At the r²SCAN level, a Ga atom (bonded to 4 O; 3.97 Å from the defect) (the higher in coupling of 2 such) at an O vacancy with one H 4.2 Å away (charge -1; as H on metal; the missing O was bonded to 4 Zn; the metals nearest to the vacant site are Zn at 1.5 Å, Zn at 1.7 Å, In at 2.1 Å, Zn at 2.7 Å and Zn at 3.3 Å) in amorphous In-Ga-Zn oxide (In:Ga:Zn = 1:1:4) (remark: such values missed their lab check; a learned potential made the glass; it may ionize in a larger cell; metals trap two of the electrons, and in HSE06 such forms are almost never as stable as charge +1) shows a quadrupole interaction constant C_Q of the ⁷¹Ga nucleus of 15.1 MHz and an electric field gradient asymmetry parameter of 0.56. At the LAK on r2SCAN geometries level, a Ga atom (bonded to 4 O; 3.20 Å from the defect) at an O vacancy with two H 3.4 and 5.8 Å away (charge +2; as one H on metal and a hydroxyl; the missing O was bonded to 2 Ga and 1 Zn; the metals nearest to the vacant site are Ga at 1.7 Å, Ga at 2.0 Å, Zn at 2.2 Å, Ga at 3.3 Å and Zn at 3.4 Å) in a-GaZnO (Ga:Zn = 2:1) (remark: such values missed their lab check; a learned potential made the glass; includes a lasting rearrangement of the glass) shows a quadrupole interaction constant C_Q of the ⁷¹Ga nucleus of 8.5 MHz. At the HSE06 on r2SCAN geometries level, a Ga atom (bonded to 5 O at 1.87 to 2.04 Å) in Ga2O3 (amorphous) (defect-free, melt-quenched sample 8) (remark: such values missed their lab check; a learned potential made the glass; the sign means little, as η is near 1) shows a quadrupole interaction constant C_Q of the ⁷¹Ga nucleus of 8.5 MHz. At the r²SCAN level, a Ga atom (bonded to 4 O; 3.78 Å from the defect) at interstitial H (charge -1; as H on metal; nearest metals Ga at 1.6 Å, Ga at 2.3 Å, Ga at 2.8 Å, Ga at 2.9 Å and Zn at 3.0 Å) in amorphous Ga-Zn oxide (Ga:Zn = 5:1) (remark: such values missed their lab check; a learned potential made the glass; usually not the lowest form at this charge) shows a quadrupole interaction constant C_Q of the ⁷¹Ga nucleus of -17.4 MHz and an electric field gradient asymmetry parameter of 0.79. According to r²SCAN, a Ga atom (bonded to 4 O; 2.31 Å from the defect) at interstitial H (charge +1; as a hydroxyl; nearest metals Ga at 2.3 Å, In at 2.4 Å, Ga at 2.5 Å, In at 2.7 Å and Ga at 2.8 Å) in a-InGaO (In:Ga = 1:5) (remark: such values missed their lab check; a learned potential made the glass) has a quadrupole interaction constant C_Q of the ⁷¹Ga nucleus of 27.0 MHz and an electric field gradient asymmetry parameter of 0.05. At the HSE06 on r2SCAN geometries level, a Ga atom (bonded to 5 O at 1.83 to 2.33 Å) in a-GaZnO (Ga:Zn = 1:1) (defect-free, melt-quenched sample 8) (remark: such values missed their lab check; a learned potential made the glass) shows a quadrupole interaction constant C_Q of the ⁷¹Ga nucleus of 21.3 MHz. According to LAK on r2SCAN geometries, a Ga atom (bonded to 4 O; 3.55 Å from the defect) at interstitial H (charge +1; as a hydroxyl; nearest metals Ga at 2.4 Å, Ga at 2.4 Å, Ga at 3.0 Å, Ga at 3.1 Å and In at 3.4 Å) in amorphous In-Ga oxide (In:Ga = 1:2) (remark: such values missed their lab check; a learned potential made the glass) has a quadrupole interaction constant C_Q of the ⁷¹Ga nucleus of -14.8 MHz. According to r²SCAN, a Ga atom (neighbours O at 1.85, 1.86 and 1.87 Å; H at 1.62 Å; nearest metal Ga at 3.05 Å; 1.62 Å from the defect) at an O vacancy holding one H (charge +1; as H on metal; the missing O was bonded to 2 In and 2 Ga; nearest metals Ga at 1.9 Å, Ga at 2.2 Å, In at 2.4 Å, In at 2.4 Å and Zn at 3.5 Å) in amorphous In-Ga-Zn oxide (In:Ga:Zn = 2:3:1) (remark: such values missed their lab check; a learned potential made the glass) has a quadrupole interaction constant C_Q of the ⁷¹Ga nucleus of 8.4 MHz and an electric field gradient asymmetry parameter of 0.41. At the r²SCAN level, a Ga atom (bonded to 4 O and 1 H; to 4 O without the defect; 1.84 Å from the defect) at an O vacancy holding two H (charge 0; as two H on metals; the missing O was bonded to 1 In, 1 Ga and 2 Zn; nearest metals Zn at 1.9 Å, Zn at 2.0 Å, In at 2.2 Å, Ga at 2.3 Å and Ga at 3.6 Å) in In-Ga-Zn oxide (amorphous, 1:4:1 metal atomic ratio) (remark: such values missed their lab check; a learned potential made the glass; includes a lasting rearrangement of the glass) shows a quadrupole interaction constant C_Q of the ⁷¹Ga nucleus of -13.6 MHz and an electric field gradient asymmetry parameter of 0.54. At the LAK on r2SCAN geometries level, a Ga atom (bonded to 4 O; 3.67 Å from the defect) at an O vacancy holding one H (charge -1; as H on metal; the missing O was bonded to 1 In, 1 Ga and 1 Zn; nearest metals In at 1.9 Å, Ga at 2.0 Å, Zn at 2.4 Å, In at 2.5 Å and Ga at 3.0 Å) in amorphous In-Ga-Zn oxide (In:Ga:Zn = 3:2:1) (remark: such values missed their lab check; a learned potential made the glass; it may ionize in a larger cell; metals trap two of the electrons, and in HSE06 such forms are almost never as stable as charge +1; includes a lasting rearrangement of the glass) shows a quadrupole interaction constant C_Q of the ⁷¹Ga nucleus of -15.8 MHz. At the HSE06 on r2SCAN geometries level, a Ga atom (bonded to 4 O; to 5 O without the defect; 2.07 Å from the defect) at an O vacancy with one H 4.3 Å away (charge +1; as H on metal; the missing O was bonded to 3 Ga and 1 Zn; the metals nearest to the vacant site are Ga at 2.1 Å, Zn at 2.2 Å, Ga at 2.4 Å, Ga at 2.5 Å and Ga at 3.1 Å) in reduced-density amorphous InGaZnO4 (ρ = 5.53 g cm⁻³) (remark: such values missed their lab check; a learned potential made the glass; the structure isn't a minimum in HSE06) shows a quadrupole interaction constant C_Q of the ⁷¹Ga nucleus of -11.8 MHz.